1,3-dimethylimidazol-2-ylidene adsorbed on bare Mo(110), non-dissociative adsorption, θ = 0.89 nm⁻²; r2SCAN+rVV10; shortest bond from adsorbate C to surface Mo: 2.12 Å; shortest bond from adsorbate N to surface Mo: 2.11 Å; largest change in C-C bond length on adsorption: 0.101 Å; maximum adsorption-induced C–N bond length change: 0.099 Å